First-principles data

When the dissociation C₅H₉NO₄ ⇌ C₅H₈NO₄⁻ + H⁺ in water (ligand, in any protonation state: L-glutamate) is calculated with r²SCAN-D4/SMD//B3LYP-D4 with no outer waters and a literature proton hydration energy (remark: the same calculation in ωB97M-V/SMD missed its lab check; the method's mean absolute error on like measurements is 3.4 log units), the pKa value at 25 °C is 4.9.